First-principles data

CH$_{2}$C(O)CHC(O)O on the (100) surface of rhodium
functional: RPBE//rev-vdW-DF2
remark: the same calculation in rev-vdW-DF2 missed its lab check
E$_{form}$ (ref. CH$_{4}$(g), H$_{2}$O(g), H$_{2}$(g)): 6.44 eV